bcc W(110) with an ordered adlayer of one H atom per primitive surface cell, minimal surface repeat unit by r²SCAN (remark: the layer's order was imposed) -> average interfacial W-H bond length (added atoms to substrate) 1.99 Å